DFT results

Formula; Space group; Case; Functional; Remark; Result
Nb3S4; P6_3/m; zirconium-on-niobium substitution (Zr_Nb), on 1 of 12 sublattice sites; hybrid DFT (HSE06); -; substitution energy E_sub -1.06 eV
A15 Nb3Si; Pm-3n; Sb substituting for Si, 1 in 8; optB88-vdW; -; mean density of states in a window of roughly ±0.4 eV centred on E_F 1.071 states/eV per atom
Al4Ni2PtRu (110) surface; P4mm; 8.5 Å thick film; r²SCAN+rVV10; -; mean density of states in a window of roughly ±0.2 eV centred on E_F 0.370 states/eV per atom
Zr6IrSb2; P31m; neutral Zr interstitial, 27-atom cell, from the pure elements; SCAN+rVV10; doubtful: it includes the strain energy of another functional's geometry; formation enthalpy 4.72 eV
PtCs2IClBr2; Pm; -; DFT (PBEsol); -; "shear modulus (VRH average) 5.74 GPa; E_Hill 14.31 GPa; highest Gamma-point phonon wavenumber of the calculated cell 307.1 1/cm; E_mix (ref. Cs2PtCl2Br2 and Cs2PtI2Br2, both Pmm2) 1.198 meV per atom; VRH Poisson's ratio 0.247; polycrystalline longitudinal sound velocity 1.934 km/s"
K2RbP (110) surface; Fm-3m; 16.8 Å thick film; HISS; doubtful: it includes the strain energy of another functional's geometry; γ_surf 0.29 J/m²
V2TaGe6; C222; zirconium-on-vanadium substitution (Zr_V), on 1 of 8 sublattice sites; PET-MAD-S 1.6 (machine-learned potential); -; substitution energy E_sub -1.04 eV
Mg2Rh5AlB2; P4/mbm; -; hybrid DFT (HSE06); -; "mean density of states in a window of roughly ±0.4 eV centred on E_F 0.206 states/eV per atom; shear modulus (VRH average) 109.5 GPa; E_Hill 278.2 GPa; elastic constant C11 339.5 GPa; elastic constant C12 136.9 GPa; elastic constant C13 108.7 GPa"
Pt2YBa; P4/mmm; -; DFT (PBEsol); -; θ_D from elastic constants 188.7 K
TiTaNbMn3; I4/mmm; -; GAM; doubtful: it includes the strain energy of another functional's geometry; E_mix (ref. TiNb2Mn3 and TiTa2Mn3, both P4/mmm) 1.416 meV per atom
Ag8Au; -; thin (110)-oriented layer, parent-cubic {100} orientation, thickness of about 12 Å, with replacement of the outermost silver by indium; hybrid DFT (HSE06); -; vacuum work function 3.92 eV
Ga2Co5Mn (100) surface; I4/mmm; 6.0 Å thick film; PBEsol+DMFT; -; "largest screened d-shell local moment in the paramagnetic phase 3.624 Bohr magnetons; instantaneous d-shell moment (maximum over sites) 3.771 Bohr magnetons"
PtSn2Hf2Se10; Cm; -; r²SCAN+rVV10; -; CBM effective mass 0.94 m_e
Al2Nb3C (001) surface; P4_132; 8.8 Å thick film; r²SCAN+rVV10; -; calculated bandgap 0.00 eV
V2InYO8; I-4m2; -; PET-MAD-S 1.6 (machine-learned potential); without LO-TO splitting; highest phonon wavenumber at q = 0 (without LO–TO splitting) 926 1/cm
Bi2Te3-type In2Te3; R-3m; Sb substituting for In, 1 in 14; rVV10; -; substitution energy E_sub 0.29 eV
NbGe; -; thin (001)-oriented layer, thickness ~10 Å, Mn replacing the outermost Nb atoms; DFT (r2SCAN); -; net spin moment 0.48 Bohr magnetons per atom
Cu5Ni (100) surface; C2/m; 3.8 Å thick film; DFT-LDA; doubtful: it includes the strain energy of another functional's geometry; γ_surf 2.61 J/m²
VMo2WTe8; P-6m2; -; rVV10; -; maximum local spin moment 1.029 Bohr magnetons
InPdPtY; F-43m; -; r²SCAN+SOC; -; formation energy -0.94 eV/atom
Ti2CoS4 (001) surface; C2/m; 5.1 Å thick film; DFT (PBEsol); -; γ_surf 1.64 J/m²
ScV3O6; R3; -; DFT (r2SCAN); -; net spin moment 0.60 Bohr magnetons per atom
Pd8Nb; -; thin (100)-oriented layer, parent-cubic {110} orientation, thickness of about 8 Å, with replacement of the outermost palladium by platinum; hybrid DFT (HSE06); -; calculated bandgap 0.00 eV
GaInSTe; P-6m2; iodine-on-tellurium substitution (I_Te), on 1 of 8 sublattice sites; r²SCAN+D3(BJ); doubtful; substitution energy E_sub 0.27 eV